compound	symmetry	case	theory	result
Ti₄Ta₂Sn₃C₃ (titanium tantalum tin carbide)	C2/c, No. 15	-	r2SCAN meta-GGA	DOS at the Fermi level (SOC included) 0.47 per eV per atom
Pr-Ni compound PrNi₂	Fd3̄m, No. 227	-	r2SCAN meta-GGA	N(EF) 0.43 per eV per atom
Ca₂Ag₃AlGe₄ (calcium silver aluminum germanide)	P4̄m2, No. 115	-	r2SCAN meta-GGA	average interband contribution to Im(ε) in the 800–2500 nm range 18
C₄H₆N₄	C2/c, No. 15	-	r2SCAN+rVV10 shifted to the HSE06 gap	refractive index n (λ → ∞) 1.83; high-frequency dielectric constant 3.36; refractive index at 589 nm 1.90; optical anisotropy Δn in the long-wavelength limit 0.529; birefringence at 589 nm 0.599; Abbe no. 15
Ca₃CeV₄O₁₂ (calcium cerium vanadium oxide)	Pm, No. 6	-	r2SCAN+U	Ce local moment 0.81 μB
Co₆NiP₄ (cobalt nickel phosphide)	P6̄m2, No. 187	-	r2SCAN meta-GGA	relative change in magnetic moment per unit volumetric strain, (dM/M)/(dV/V) 4.16; incompressibility K 231 GPa
CdH₂Cl₂	C2/m, No. 12	-	r2SCAN+rVV10 shifted to the HSE06 gap	E_onset (direct absorption, α = 1/μm) 5.91 eV; calculated E_onset − Eg 0.40 eV; E_onset (direct absorption, α = 10/μm) 6.17 eV; direct-transition absorption coefficient α(589 nm) 0.00 per μm; photovoltaic efficiency limit of a 0.5 μm film from direct optical transitions 0.0 %
Fe-Pd-Sn compound Fe₂Pd₈Sn	C2/m, No. 12	-	HSE06 hybrid DFT	calculated band-gap energy 0.00 eV
Ti-Rh-In compound Ti₅Rh₂In₄	Pbam, No. 55	-	r2SCAN meta-GGA	mean Bader effective charge QB of Ti 1.17 e; mean Bader effective charge QB of Rh -1.68 e; mean Bader effective charge QB of In -0.62 e
EuHAt	P4/nmm	-	r2SCAN+rVV10 shifted to the HSE06 gap	n⊥c (λ = 589 nm) 2.35; refractive index along the c axis at 589 nm 2.33
Co(NH₃)₂Cl₂	C2/m, No. 12	-	r2SCAN+U+rVV10 shifted to the HSE06 gap	refractive index n (λ → ∞) 1.71; high-frequency dielectric constant 2.93; refractive index at 589 nm 1.73; optical anisotropy Δn in the long-wavelength limit 0.069; birefringence at 589 nm 0.075; Abbe no. 45
Sr₅(AsO₄)₃(O₂)	P6₃/m, No. 176	-	r2SCAN meta-GGA	V/N 14.7 Å³/atom
Cr₅P₃ (chromium phosphide)	P6₃/mcm, No. 193	-	r2SCAN meta-GGA	3d orbital population per Cr atom (occupied states) 5.3; occupied Cr 3d band center relative to the Fermi level -2.54 eV; 3p orbital population per P atom (occupied states) 3.6; occupied P 3p band center relative to the Fermi level -5.63 eV
Li2SnP6O18	P1	-	r2SCAN meta-GGA	minimum P–O interatomic distance 1.45 Å; minimum Li–O interatomic distance 1.82 Å; minimum Sn–O interatomic distance 2.02 Å
Y-Sc-Rh compound Y₃Sc₂Rh₃	Cmcm, No. 63	-	r2SCAN meta-GGA	E_f -0.77 eV per atom
Ba2FeSbO6	Fm-3m	121Sb Mössbauer spectrum	r2SCAN meta-GGA	Sb isomer shift relative to InSb 7.69 mm/s; electric quadrupole interaction parameter eQV_zz for antimony -0.04 mm/s; zz component of the Sb electric-field-gradient tensor in its principal axis system 0.093 ×10²¹ V/m²; (Vxx − Vyy)/Vzz at the Sb site 0.00
Ba₂MnTe₃ (barium manganese telluride)	Cmcm, No. 63	-	r2SCAN+rVV10 shifted to the HSE06 gap	refractive index n (λ → ∞) 2.45; high-frequency dielectric constant 5.98; refractive index at 589 nm 2.70; optical anisotropy Δn in the long-wavelength limit 0.062; birefringence at 589 nm 0.099; E_onset (direct absorption, α = 1/μm) 2.57 eV
KNaPaI₆ (potassium sodium protactinium iodide)	P3̄1c, No. 163	-	r2SCAN+rVV10	V/N 44.6 Å³/atom
RbNaMoS₄ (rubidium sodium molybdenum sulfide)	P2₁/m, No. 11	-	r2SCAN + SOC	magnitude of the valence-band spin splitting 0.00 meV; valence-band spin-splitting strength αv 0.00 eV Å; conduction-electron spin splitting 0.00 meV; conduction band spin splitting parameter αc 0.00 eV Å
Rb₃NdTm₂Se₆ (rubidium neodymium thulium selenide)	C2/m, No. 12	-	r2SCAN+rVV10 shifted to the HSE06 gap	refractive index n (λ → ∞) 2.27; high-frequency dielectric constant 5.13; refractive index at 589 nm 2.41; optical anisotropy Δn in the long-wavelength limit 0.108; birefringence at 589 nm 0.150; Abbe no. 11
Sr₃YRhO₆ (strontium yttrium rhodium oxide)	R3̄c, No. 167	-	r2SCAN meta-GGA	G-modulus 65.4 GPa; E-modulus 166 GPa; Poisson coefficient 0.27; crystal density 5.85 g/cc; incompressibility K 117 GPa; elastic anisotropy index Aᵁ 0.32
C₄H₂N₅O₆Rb	Pc, No. 7	-	r2SCAN+rVV10	zz component of the Rb electric-field-gradient tensor in its principal axis system 2.39 ×10²¹ V/m²; (Vxx − Vyy)/Vzz at the Rb site 0.43; abs(CQ) for Rb 7.71 MHz; highest nuclear quadrupole resonance frequency of rubidium 3.97 MHz
BaSI	C2/m, No. 12	-	r2SCAN+rVV10	mean Bader effective charge QB of Ba 1.50 e; mean Bader effective charge QB of S -0.75 e; mean Bader effective charge QB of I -0.75 e
Li-Nb-Ir-Al compound LiNbIrAl	F4̄3m, No. 216	-	HSE06 hybrid DFT	calculated band-gap energy 0.65 eV
Tl₂Ag₂ZrS₄ (thallium silver zirconium sulfide)	C2/m, No. 12	-	r2SCAN meta-GGA	E_f -0.79 eV per atom
C₁₅H₁₁NS	Cmc2₁, No. 36	-	HSE06 hybrid DFT	calculated band-gap energy 3.28 eV
Nb₂CrMn₅B₂ (niobium chromium manganese boride)	P4/mbm, No. 127	-	r2SCAN meta-GGA	K0 132 GPa
Na₃PbIn₃I₈ (sodium lead indium iodide)	R3̄m, No. 166	-	r2SCAN+rVV10	minimum Na–I interatomic distance 3.20 Å; minimum Pb–I interatomic distance 3.25 Å; minimum In–I interatomic distance 3.45 Å
CoTiRuO6	P-31c	-	r2SCAN+U	mean Bader basin volume V_Bader of Co 8.7 Å3; mean Bader basin volume V_Bader of Ti 6.7 Å3; mean Bader basin volume V_Bader of Ru 9.4 Å3; mean Bader basin volume V_Bader of O 11.5 Å3
Ba2Ta2O7	Imma	-	r2SCAN meta-GGA	conduction-band effective mass 0.76 m_0
Ce-Pd-In compound CePdIn₅	P4/mmm, No. 123	-	r2SCAN meta-GGA	E_f -0.55 eV per atom
Ra₂ZnP₂ (radium zinc phosphide)	Ibam, No. 72	-	r2SCAN+rVV10	zz component of the P electric-field-gradient tensor in its principal axis system -3.18 ×10²¹ V/m²; (Vxx − Vyy)/Vzz at the P site 0.19